{"formula": "monoclinic Na4H4Cl5F3", "sg": "Cm, monoclinic", "xc": "LDA", "remark": "doubtful: it includes the strain energy of another functional's geometry", "excess enthalpy over a mechanical mixture of Pnnm NaHF2 and Pnnm NaHCl2 [meV atom⁻¹]": 49.81}